DFT results

Task: estimate the HSE06 hybrid DFT result for a Rh-for-In substitution (Rh_{In}) in cubic ordered In0.25Al0.75As in P-43m (chemically ordered alloy).
Answer: dNN(Rh–As) at q = -1 2.46 Å, displacement of Rh from the lattice site in charge state -1 0.01 Å, dNN(Rh–As) at q = -2 2.44 Å and displacement of Rh from the lattice site in charge state -2 0.20 Å